crystal; symmetry; case; theory; remark; substitution energy [eV]
CoRuScZr; F-43m; nickel replacing cobalt, on 1 of 8 sublattice sites; r²SCAN+rVV10; doubtful: the cells may be in different spin or electronic states, so their differences needn't come from the stated change; -1.51
Heusler AlCo2Nb; Fm-3m; iron replacing cobalt, on 1 of 16 sublattice sites; r²SCAN; doubtful; 0.63
HfNiPtZn; I-4m2; scandium replacing hafnium, on 1 of 8 sublattice sites; SevenNet-0 (machine-learned potential); -; -0.29
Ti2Ag; I4/mmm; Sb substituting for Ti, 1 in 18; vdW-DF-cx; doubtful: it includes the strain energy of another functional's geometry; -0.39
MoTa; I4/mmm; niobium replacing tantalum (8-fold site), on 1 of 16 sublattice sites; r²SCAN+SOC; doubtful: it includes the strain energy of another functional's geometry; 0.10
Ge3IrLa2; P6/mmm; hafnium replacing lanthanum (next to 12 Ge), on 1 of 8 sublattice sites; r²SCAN; -; 2.60
AlCNSi; P3m1; bismuth replacing silicon, on 1 of 18 sublattice sites; r²SCAN; -; 7.22
Cu3Zn; I4/mmm; cadmium replacing zinc, on 1 of 9 sublattice sites; MACE-MPA-0 (machine-learned potential); -; 0.64
gamma-Y2Si2O7; P21/c; B substituting for Si, 1 in 8; r²SCAN+D3(BJ); doubtful: it includes the strain energy of another functional's geometry; 4.53
NiPdScSi3; C2/m; platinum replacing palladium, on 1 of 8 sublattice sites; r²SCAN; -; -0.52
BCLi; P63/mmc; germanium replacing boron, on 1 of 18 sublattice sites; GGA-PBEsol; -; 4.03
chalcopyrite ZnGeAs2; I-42d; In substituting for Ge, 1 in 10; r²SCAN; doubtful; 0.02
BaIn9Ir2; P6/mmm; tin replacing indium (10-fold site), on 1 of 18 sublattice sites; r²SCAN+SOC; doubtful: it includes the strain energy of another functional's geometry; 0.37
CuPdPt2Sc4; R-3m; silver replacing platinum, on 1 of 8 sublattice sites; mBEEF; doubtful: it includes the strain energy of another functional's geometry; 2.10
As3CsRb; Fmmm; strontium replacing cesium, on 1 of 6 sublattice sites; GGA-PBEsol; -; 0.20
FePt2Ti; P4/mmm; nickel replacing iron, on 1 of 8 sublattice sites; r²SCAN+rVV10; doubtful; -0.05
1T-Se2Ti; -; yttrium replacing titanium, on 1 of 9 sublattice sites; HSE06+D3(BJ); doubtful: it includes the strain energy of another functional's geometry; -0.41
Sc3RuGa3Ge2; P31m; Lu substituting for Sc, 1 in 9; HSE06; -; 0.05
M'-O4TaY; P2/c; strontium replacing yttrium, on 1 of 4 sublattice sites; SevenNet-0 (machine-learned potential); -; 3.45
rhombohedral CuLaO3; -; hafnium replacing copper, on 1 of 8 sublattice sites; GGA-PBEsol; -; -7.85
O7Sn2Sr3; Cmcm; tellurium replacing tin, on 1 of 4 sublattice sites; r²SCAN+D3(BJ); -; 3.56
VNi2Al; Fm-3m; Fe substituting for Ni, 1 in 16; GGA-PBEsol; -; 0.05
MgSn3; I4/mmm; In substituting for Sn (site 2 of 2), 1 in 24; LDA; doubtful: it includes the strain energy of another functional's geometry; -0.23
LaY2In9; P4/mmm; Sn substituting for In (site 3 of 4), 1 in 18; LDA; doubtful: it includes the strain energy of another functional's geometry; 0.08